First-principles data

tetragonal AlGaLi2Se4 [I-4] by HSE -> elastic Debye temperature 265.4 K